Simulation summary

[r²SCAN+rVV10] a single Sb adatom on Cu(110): distance to the nearest Cu atom (at the easiest hop's saddle) = 2.44 Å, height above the clean surface's outermost atom (at the easiest hop's saddle) = 1.38 Å, Bader charge (at the easiest hop's saddle) = -0.02 e, magnitude of its Hirshfeld spin moment (at the easiest hop's saddle) = 0.00 μB